When a (110) slab of alpha′-CoFe is calculated with r²SCAN+rVV10, the E_surf is 2.99 J m-2.